TaTiMo2 in P2/m, lattice fixed to that of TaWMo2 / r²SCAN / density of states within about 0.2 eV of the Fermi level 1.119 states/eV per atom / mean Fermi velocity 3.893 10⁵ m/s / Drude plasma energy (mean over directions) 6.565 eV / resistivity times mean free path, ρλ (mean over directions) 6.238 10⁻¹⁶ Ω m²
hexagonal HfB2, +4.5% [1-100]/[11-20] shear strain / PBE+SOC / density of states within about 0.2 eV of the Fermi level 0.097 states/eV per atom
C54-TiSi2, uniaxially strained by +1.5% along [010] / PBE / density of states within about 0.2 eV of the Fermi level 0.376 states/eV per atom / energy relative to the unstrained cell 2.836 meV/atom / uniaxial stress, positive in tension 4.323 GPa
CsCl-type AuZn, uniaxially strained by +0.5% along [111] / WC / density of states within about 0.2 eV of the Fermi level 0.233 states/eV per atom / mean Fermi velocity 15.22 10⁵ m/s / Drude plasma energy (mean over directions) 9.502 eV / Drude plasma energy (in the basal plane) 9.488 eV / Drude plasma energy (along c) 9.531 eV / resistivity times mean free path, ρλ (mean over directions) 8.102 10⁻¹⁶ Ω m²
V3Co in Pm-3n / vdW-DF-C09 / density of states within about 0.2 eV of the Fermi level 0.768 states/eV per atom
TiTaAl2 in Pmmm / PBEsol / density of states within about 0.2 eV of the Fermi level 0.631 states/eV per atom / mean Fermi velocity 4.217 10⁵ m/s / shear modulus (Hill average) 71.28 GPa / Young's modulus (Hill average) 183.4 GPa / Drude plasma energy (mean over directions) 5.115 eV / resistivity times mean free path, ρλ (mean over directions) 10.01 10⁻¹⁶ Ω m²
SbB3N4 in P-43m / PBE / density of states within about 0.2 eV of the Fermi level 0.372 states/eV per atom
HfWNbC3 in P3m1 / PBEsol / density of states within about 0.2 eV of the Fermi level 0.345 states/eV per atom / shear modulus (Hill average) 207.0 GPa / Young's modulus (Hill average) 510.2 GPa / elastic constant C11 572.9 GPa / elastic constant C12 155.3 GPa / elastic constant C13 216.3 GPa
W2IrAg in Pmm2 / LDA / density of states within about 0.2 eV of the Fermi level 0.656 states/eV per atom / mean Fermi velocity 3.969 10⁵ m/s
WRe in Pm-3m / PBEsol / density of states within about 0.2 eV of the Fermi level 0.864 states/eV per atom / Drude plasma energy (mean over directions) 8.698 eV / resistivity times mean free path, ρλ (mean over directions) 4.853 10⁻¹⁶ Ω m²
YGa2 in P6/mmm / PBE / density of states within about 0.2 eV of the Fermi level 0.418 states/eV per atom / mean Fermi velocity 6.413 10⁵ m/s
Ta3VC4 in Cmmm / r²SCAN / density of states within about 0.2 eV of the Fermi level 0.358 states/eV per atom / shear modulus (Hill average) 228.6 GPa / Young's modulus (Hill average) 555.2 GPa / Poisson's ratio (Hill average) 0.214 / longitudinal speed of sound in a polycrystal 7.087 km/s / transverse speed of sound in a polycrystal 4.273 km/s